{"formula": "IrBr3", "sg": "C2/m", "xc": "optB88-vdW//rev-vdW-DF2", "remark": "not checked against measurements; has imaginary modes", "harmonic-phonon reaction enthalpy for formation from solid Ir and Br2 gas (298 K, 1 bar) [eV per atom]": -0.559}
{"formula": "ScZn2", "sg": "P63/mmc", "xc": "optB88-vdW//rev-vdW-DF2", "remark": "not checked against measurements", "ΔfH at T = 298 K within the harmonic approximation [eV per atom]": -0.356}
{"formula": "rhombohedral MoB2", "xc": "rev-vdW-DF2", "remark": "not checked against measurements", "ΔfH at T = 298 K within the harmonic approximation [eV per atom]": -0.453}
{"formula": "HfP2", "sg": "Pnma", "xc": "RPBE//rev-vdW-DF2", "remark": "not checked against measurements", "enthalpy of formation at 298 K from solid Hf and black phosphorus (harmonic approximation) [eV per atom]": -0.911}